First-principles data

Compound, Symmetry, System, Functional, Result
wolframite-type MgWO4, P2/c, +0.8% biaxial strain in the (100) plane, PBEsol, "energy relative to the unstrained cell 0.928 meV/atom; mean in-plane stress, positive in tension 1.965 GPa"
SnC3, P-4m2, -1.6% uniaxial strain along [001], PBE, "energy relative to the unstrained cell 3.630 meV/atom; uniaxial stress, positive in tension -6.690 GPa"
La3Sc3Tl2C2, P-4m2, -1.5% biaxial strain in the (001) plane, PBEsol, "energy relative to the unstrained cell 4.968 meV/atom; mean in-plane stress, positive in tension -2.316 GPa"
In2PAs, "P-4m2, no. 115", shear strain of +4.5% between the [001] and [100] directions, GFN1-xTB (tight binding), energy relative to the unstrained cell 4.088 meV/atom; shear stress 1.091 GPa
CuAu-ordered Ga2SbAs, "P-4m2, no. 115", +1.6% isotropic strain within the (110) plane, SCAN, "energy relative to the unstrained cell 5.026 meV/atom; mean in-plane stress, positive in tension 1.585 GPa"
ZrI4, "P2/c, no. 13", +1.2% axial strain in the [100] direction, PET-OMAD-S+D3(BJ) (machine-learned potential), "energy relative to the unstrained cell 0.392 meV/atom; uniaxial stress, positive in tension 0.297 GPa"
ZnGeO3 ilmenite, -, +1% axial strain in the [1-100] direction, rigid-ion Morse (force field), "energy relative to the unstrained cell 0.891 meV/atom; uniaxial stress, positive in tension 2.927 GPa"
BiSbSe2Te, -, "two-dimensional crystal, in-plane εxx = εyy = -2%", r2SCAN, "energy relative to the unstrained cell 6.843 meV/atom; mean in-plane stress, positive in tension -1.878 N/m"